Calculated properties

indium gallium zinc oxide (P2/m), zinc on the gallium site adjacent to an aluminum-on-gallium substitution, Ga and Zn ordered in rows, charge -1, atom: O with 3 Zn at 1.94 to 1.98 Å and 1 Al at 1.95 Å, 2.0 Å from the defect
functional: r2SCAN ΔSCF
remark: such values missed their lab check
O 1s binding energy shift with respect to the corresponding site in the pristine bulk: -0.65 eV
O 1s core-level shift with respect to the site-averaged pristine bulk value: -0.57 eV
initial-state contribution to the O 1s core-level shift relative to the same site in the perfect crystal: -0.78 eV
core-hole screening component of the oxygen 1s XPS chemical shift vs. the same crystallographic site in the defect-free crystal: 0.13 eV